DFT results

| crystal | symmetry | method | formation energy [eV/atom] |
|---|---|---|---|
| monoclinic Cs$_{2}$KFe$_{2}$S$_{4}$ | C2/m | r2SCAN | -1.12 |